Formula	Symmetry	System	Method	Remark	Energy of formation [eV]
orthorhombic ordered Mg0.5Zn0.5O	#31	neutral zinc on the magnesium site (ZnMg), biaxial ε_∥ = +2% in (001) ({0001} in hexagonal indices), 32 atoms/cell, μ_i from the pure elements	SevenNet-0 (machine-learned potential)	-	2.37
ScGe2SbTe5	P3m1	neutral Te vacancy (next to 6 Ge), 36-atom cell, from the pure elements	GGA-PBE	doubtful: it includes the strain energy of another functional's geometry	2.31
monoclinic Nb2Cr2CN	#11	neutral hydrogen interstitial (H_i), 24-atom simulation cell, with respect to the elemental phases	DFT-LDA	doubtful: it includes the strain energy of another functional's geometry	-0.43
rhombohedral AuCrS2 (gold chromium sulfide)	#166	neutral chromium on the gold site (CrAu), 32-atom simulation cell, with respect to the elemental phases	SevenNet-l3i5 (machine-learned potential)	-	0.57
trigonal ordered WSe0.25Te1.75	#156	neutral vacant tungsten site (VW) (site 4 of 4), 36-atom simulation cell, with respect to the elemental phases	GGA-PBE	doubtful: it includes the strain energy of another functional's geometry	2.66
GaN (gallium nitride)	-	neutral vacant nitrogen site (VN), (0001) biaxial strain ε = +2%, 36-atom cell, Ga-rich limit	r2SCAN+D3(BJ)	-	3.08
Ga2AlN3	P3m1	neutral Al vacancy (site 1 of 2), 36-atom cell, from the pure elements	MACE-MPA-0+D3(BJ) (machine-learned potential)	-	8.95
trigonal ordered Sn0.25Si1.25Ge0.5C	#156	neutral silicon on the germanium site (SiGe) (3-fold site), 48-atom simulation cell, with respect to the elemental phases	r²SCAN	-	-0.27